formula  symmetry  case  method  remark  adsorption energy of CO by r2SCAN [eV]
Ca6Pd5  C2/m  (10-1) surface, slab: large  r²SCAN  -  -1.43
D88 pentatitanium trisilicide  -  -  r²SCAN  −3.35 eV and −4.97 eV on other faces  -3.517
NiPdGe2  P21/m  -  r²SCAN  −1.70 eV and −1.04 eV on other faces  -1.55
orthorhombic OsEr₂  Pnma, orthorhombic  -  r²SCAN  −2.50 eV and −3.50 eV on other faces  -2.89
cubic AuRhNb₆  Pm3̄, cubic  -  r²SCAN  −3.32 eV and −2.79 eV on other faces  -3.298
corundum-type titanium sesquioxide  R3̄c, rhombohedral  (011̄2) facet  r²SCAN  -  -0.957
HfTi4N5  I4/m  (001) surface, slab: large  r²SCAN  -  -0.768
gamma-titanium aluminide  -  (110) facet  r²SCAN  -  -2.255